When a Ga atom (bonded to 4 O; 3.60 Å from the defect) at an O vacancy (charge +2; the missing O was bonded to 1 Ga and 2 Zn; nearest metals Zn at 2.6 Å, Zn at 2.8 Å, Zn at 2.9 Å, Ga at 2.9 Å and Ga at 3.5 Å) in InGaZnO<sub>4</sub> in the amorphous phase is calculated with HSE06 on r²SCAN geometries (remark: such values missed their lab check; a learned potential made the glass; the sign means little, as η is near 1), the quadrupole coupling C_Q of ⁷¹Ga is 20.7 MHz.